DFT results

an isolated pair of neutral Ti and Nb atoms, lowest electronic state found, relative to the separate atoms
functional: scalar-relativistic CCSD(T)
remark: not checked against measurements
interaction energy ΔE_int at 0.35 Å: 4238.6 eV
interaction energy ΔE_int at 0.4 Å: 2926.9 eV
interaction energy ΔE_int at 0.45 Å: 2097.5 eV
interaction energy ΔE_int at 0.5 Å: 1543.8 eV
interaction energy ΔE_int at 0.6 Å: 880.7 eV
interaction energy ΔE_int at 0.7 Å: 521.7 eV

isolated B⁰–Xe⁰ atom pair, lowest electronic state found, relative to the separate atoms
functional: scalar-relativistic MP2
remark: not checked against measurements
interaction energy ΔE_int at 0.15 Å: 8902.7 eV
interaction energy ΔE_int at 0.25 Å: 3250.7 eV
interaction energy ΔE_int at 0.3 Å: 2146.9 eV
interaction energy ΔE_int at 0.35 Å: 1496.8 eV
interaction energy ΔE_int at 0.4 Å: 1089.4 eV
interaction energy ΔE_int at 0.45 Å: 814.8 eV

isolated Na⁰–Sb⁰ atom pair, lowest electronic state found, relative to the separate atoms
functional: scalar-relativistic PBE0
remark: not checked against measurements
interaction energy ΔE_int at 1.1 Å: 62.80 eV
interaction energy ΔE_int at 1.2 Å: 41.31 eV
interaction energy ΔE_int at 1.3 Å: 27.94 eV
interaction energy ΔE_int at 1.4 Å: 19.40 eV
interaction energy ΔE_int at 1.5 Å: 13.79 eV
interaction energy ΔE_int at 1.6 Å: 9.994 eV

isolated Ga⁰–Xe⁰ atom pair, lowest electronic state found, relative to the separate atoms
functional: scalar-relativistic Hartree-Fock
remark: not checked against measurements
interaction energy ΔE_int at 0.3 Å: 9972.0 eV
interaction energy ΔE_int at 0.35 Å: 6741.5 eV
interaction energy ΔE_int at 0.4 Å: 4748.0 eV
interaction energy ΔE_int at 0.45 Å: 3339.1 eV
interaction energy ΔE_int at 0.5 Å: 2405.1 eV
interaction energy ΔE_int at 0.6 Å: 1351.4 eV